Computed values

Formula, Symmetry, System, Functional, Result
copper zinc oxide CuZnO2, "R3m, No. 160", -, DFT-PBEsol, DOS near E_F (about ±0.2 eV) 0.668 states/eV per atom
TiTaCSi, "P4/mmm, No. 123", -, DFT-PBE, volume 14.0 Å³ per atom
Pb3Zn3STe5, P3m1, -, PET-OMat-S+D3(BJ) (machine-learned potential), heat of formation -0.28 eV per atom
cubic PbZrO3, -, Pm-3m starting model, DFT-r2SCAN, total energy with respect to the P4mm structure 50.03 meV per atom